Within GGA-PBEsol, Al3YN4 (space group P3m1) is found to have a computed E_g of 2.29 eV. silver tetrachlorogallate (AgGaCl4) (space group C2/m) was studied in LDA, where its computed E_g equals 1.72 eV. AgLaO2 (space group R-3m) was studied in B3LYP, where its computed E_g equals 4.69 eV. An atomically thin sheet of hafnium ditelluride (HfTe2) (on the lattice of VTe2) was studied in LDA, where its computed E_g equals 0.00 eV. NaAsF4 (space group R-3m) was studied in GW (G0W0 from PBE), where its computed E_g equals 6.00 eV. Al3B5N8 (space group Cm) (+2% uniaxial strain along [100]) was studied in HSE06@PBE, where its computed E_g equals 4.73 eV. ordered Sc0.5Al0.5N (space group P3m1) (at 20 GPa) was studied in PBE0, where its computed E_g equals 3.69 eV. Cd4Se3Te (space group Cm) was studied in LDA, where its computed E_g equals 0.26 eV. BiNb (space group I41md) (-1.6% biaxial strain in the (001) plane) was studied in LDA, where its computed E_g equals 0.00 eV. AlInO3 (space group R3c) (+1% biaxial strain in the (0001) plane) was studied in HSE06@PBE, where its computed E_g equals 3.93 eV. Within LDA, ordered SnGe0.5Si1.5N4 (space group Pm) (+1.2% biaxial strain in the (001) plane) is found to have a computed E_g of 2.04 eV. Mg4HfTiS8 (space group P2221) was studied in HSE06, where its computed E_g equals 2.07 eV.